First-principles data

Within PBEsol on r²SCAN+rVV10 geometries, an isolated slab with 6 metal-atom layers built from bulk P42/nmc HfO2 in the (101) orientation (indexed on a 3.6 × 3.6 × 5.2 Å cell, with 2 H2O taken up on each face, doped with 1 Ti for Hf per 45 Å² cell, dopants in the second cation layer at the face with the lower vacuum level before doping) (remark: not checked against measurements; the doped film is only metastable; sensitive to the arrangement of H) is found to have a doping-induced change in the work function difference between faces (initially higher vacuum-level face minus initially lower) of 0.44 eV.
an isolated slab with 6 metal-atom layers built from bulk P42/nmc HfO2 in the (101) orientation (indexed on a 3.6 × 3.6 × 5.2 Å cell, with 2 H2O taken up on each face, doped with 1 Si for Hf per 45 Å² cell, dopants in the second cation layer at the face with the lower vacuum level before doping) was studied in r²SCAN on r²SCAN+rVV10 geometries (remark: not checked against measurements; sensitive to the arrangement of H), where its doping-induced change in the work function difference between faces (initially higher vacuum-level face minus initially lower) equals 0.72 eV.